DFT results

InGa4BAs6 in Pm, no. 6 by r2SCAN => onset of the high-absorption region (α ≥ 10/μm) 2.035 eV, optical reflectivity at a wavelength of 589 nm 37.78 %, 589 nm refractive index 4.109, extinction coefficient at 589 nm 0.561, 193 nm refractive index 1.372, extinction coefficient at 193 nm 2.685
delafossite CuGaO2 in R-3m, P substituting for Ga, 14.3% P by r2SCAN => onset of the high-absorption region (α ≥ 10/μm) 2.871 eV, optical reflectivity at a wavelength of 589 nm 19.68 %, 589 nm refractive index 2.573, extinction coefficient at 589 nm 0.218, 193 nm refractive index 1.860, extinction coefficient at 193 nm 0.874
MgCdHf2Ti2O10 in Cm, no. 8 by PBEsol => onset of the high-absorption region (α ≥ 10/μm) 3.477 eV, optical reflectivity at a wavelength of 589 nm 15.98 %, 589 nm refractive index 2.332, extinction coefficient at 589 nm 0.000, 193 nm refractive index 2.256, extinction coefficient at 193 nm 1.248
Ca3PbMo2O10 in Pmm2, no. 25 by HSE06 => onset of the high-absorption region (α ≥ 10/μm) 4.124 eV, optical reflectivity at a wavelength of 589 nm 11.48 %, 589 nm refractive index 2.025, extinction coefficient at 589 nm 0.000, 193 nm refractive index 2.714, extinction coefficient at 193 nm 1.121
LiCu3ZrTe4 in P-43m, no. 215 by PBEsol0 => onset of the high-absorption region (α ≥ 10/μm) 3.326 eV, optical reflectivity at a wavelength of 589 nm 23.04 %, 589 nm refractive index 2.846, extinction coefficient at 589 nm 0.000, 193 nm refractive index 2.166, extinction coefficient at 193 nm 1.873
AgLiCdSiSe2S2 in P1, no. 1 by mBJ => onset of the high-absorption region (α ≥ 10/μm) 3.645 eV, optical reflectivity at a wavelength of 589 nm 16.33 %, 589 nm refractive index 2.356, extinction coefficient at 589 nm 0.000, 193 nm refractive index 2.215, extinction coefficient at 193 nm 1.231
BeCu2SnS4 in C2, no. 5 by r2SCAN => onset of the high-absorption region (α ≥ 10/μm) 1.682 eV, optical reflectivity at a wavelength of 589 nm 25.81 %, 589 nm refractive index 2.626, extinction coefficient at 589 nm 1.006, 193 nm refractive index 2.404, extinction coefficient at 193 nm 1.220
Na2Li2HfO4 in P-1 by PBEsol (remark: doubtful: it relaxed to a cell whose proportions differ from the given one's by over 8%) => onset of the high-absorption region (α ≥ 10/μm) 4.221 eV, optical reflectivity at a wavelength of 589 nm 9.845 %, 589 nm refractive index 1.914, extinction coefficient at 589 nm 0.000, 193 nm refractive index 2.287, extinction coefficient at 193 nm 0.829
Mg2GaIn3O8 in R3m, no. 160 by HSE06 => onset of the high-absorption region (α ≥ 10/μm) 4.943 eV, optical reflectivity at a wavelength of 589 nm 8.585 %, 589 nm refractive index 1.829, extinction coefficient at 589 nm 0.000, 193 nm refractive index 1.961, extinction coefficient at 193 nm 0.303
BeZnHg3Te5 in Pm by r2SCAN => onset of the high-absorption region (α ≥ 10/μm) 1.844 eV, optical reflectivity at a wavelength of 589 nm 37.38 %, 589 nm refractive index 3.809, extinction coefficient at 589 nm 1.099, 193 nm refractive index 1.506, extinction coefficient at 193 nm 2.286
PbSnO3 in C2/m, no. 12 by HSE06 => onset of the high-absorption region (α ≥ 10/μm) 3.730 eV, optical reflectivity at a wavelength of 589 nm 14.59 %, 589 nm refractive index 2.236, extinction coefficient at 589 nm 0.000, 193 nm refractive index 2.168, extinction coefficient at 193 nm 0.914
SrCaGe4O10 in P1, no. 1 by r2SCAN (remark: doubtful) => onset of the high-absorption region (α ≥ 10/μm) 4.888 eV, optical reflectivity at a wavelength of 589 nm 9.874 %, 589 nm refractive index 1.916, extinction coefficient at 589 nm 0.000, 193 nm refractive index 2.151, extinction coefficient at 193 nm 0.380
BaSrGeS4 in P21/m by PBEsol => onset of the high-absorption region (α ≥ 10/μm) 3.372 eV, optical reflectivity at a wavelength of 589 nm 20.22 %, 589 nm refractive index 2.634, extinction coefficient at 589 nm 0.000, 193 nm refractive index 2.410, extinction coefficient at 193 nm 2.261
Mn3WO6 in R-3, no. 148, Mo substituting for W (site 1 of 2), 1 out of 4 by r2SCAN (remark: not the ground state) => onset of the high-absorption region (α ≥ 10/μm) 1.076 eV, optical reflectivity at a wavelength of 589 nm 19.96 %, 589 nm refractive index 2.033, extinction coefficient at 589 nm 0.980, 193 nm refractive index 2.098, extinction coefficient at 193 nm 0.954
CoRh3As4P4 in P1, no. 1 by optPBE-vdW => onset of the high-absorption region (α ≥ 10/μm) 1.020 eV, optical reflectivity at a wavelength of 589 nm 49.89 %, 589 nm refractive index 5.127, extinction coefficient at 589 nm 1.840, 193 nm refractive index 1.496, extinction coefficient at 193 nm 2.438
AlB3N2P2 in Cm, no. 8 by TASK => onset of the high-absorption region (α ≥ 10/μm) 3.005 eV, optical reflectivity at a wavelength of 589 nm 20.21 %, 589 nm refractive index 2.634, extinction coefficient at 589 nm 0.000, 193 nm refractive index 2.556, extinction coefficient at 193 nm 1.248